DFT results

Compound  Symmetry  Theory  Magnitude of CQ(B) [MHz]  Highest B NQR frequency [MHz]
thulium ruthenium boride (TmRu3B2)  P6/mmm, No. 191  r²SCAN  0.178  0.089